Computed values

AgZn2AlSe4 (I-42m) by r2SCAN → net magnetization 0.0 μB per atom
monoclinic arsenic monosulfide (C2/c, No. 15) by r2SCAN+rVV10 → ρ 3.54 g/cc, cohesion energy 3.23 eV per atom; vs measured: As4S4 (α, P21/c): density = 3.506 g/cm³ (292 K)
cubic Ti7VN8 (Fm-3m, No. 225), neutral N vacancy (Vac_N) by r2SCAN with the RPA's correction → RPA-corrected nitrogen vacancy formation energy 2.68 eV
orthorhombic Li5Pd3 (Cmmm, No. 65) by r2SCAN → enthalpy of formation -0.3 eV per atom